Simulation summary

We ran PET-MAD-S 1.6 (machine-learned potential) on Ba2N2F (C2/c) and found that its B0 is 28 GPa.